* amorphous SiO2 with 4.1 OH per nm², MoO2Cl2 adsorbed on a full inhibitor layer of butyltrihydroxysilane (bound by Si(nBu)(OH)3 + H* → SiC4H11O2* + H2O; 2.8 per nm²), less one molecule per cell,, 1.45 nm² cell, gas at 10 Pa: transition-state theory on rev-vdW-DF2//r²SCAN+rVV10 (remark: not checked against measurements; one patch of a glass that a learned potential made; the slab has a lower form; with estimated vibrations) log10 of the equilibrium fractional coverage by the intact molecule, ignoring reactions (400 °C) -8.5
* amorphous Si3N4 with surface densities of 4.3 NH2 and 4.3 NH per nm², dicarbonyl(cyclopentadienyl)(ethyl)ruthenium adsorbed on a full inhibitor layer of acetylacetone (enol) (bound by Hacac + NH2* → C5H7O2* + NH3; 3.4 per nm²), less one molecule per cell,, 1.16 nm² supercell, gas pressure 10 Pa: transition-state theory on ωB97M-V//r²SCAN+rVV10 (remark: not checked against measurements; one patch of a glass that a learned potential made; the slab has a lower form; with estimated vibrations) log10 of the equilibrium fractional coverage by the intact molecule, ignoring reactions (250 °C) -5.9
* clean ruthenium (0001) surface, (cyclopentadienyl)tris(dimethylamido)hafnium adsorbed on a full inhibitor layer of butanoic acid (bound by nPrCOOH → C4H7O2* + ½ H2; 6.3 per nm²), 1.57 nm² supercell, gas pressure 10 Pa: transition-state theory on rev-vdW-DF2//r²SCAN+rVV10 (remark: not checked against measurements; with estimated vibrations) log10 of the equilibrium fractional coverage by the intact molecule, ignoring reactions (250 °C) -11.0
* bare W(110), tetrakis(dimethylamido)hafnium adsorbed on a full inhibitor layer of hexafluoroacetylacetone (enol) (bound by Hhfac → C5HO2F6* + ½ H2; 2.0 per nm²), 1.48 nm² cell, gas at 10 Pa: transition-state theory on rev-vdW-DF2//r²SCAN+rVV10 (remark: not checked against measurements; with estimated vibrations) log10 of the equilibrium fractional coverage by the intact molecule, ignoring reactions (250 °C) -8.0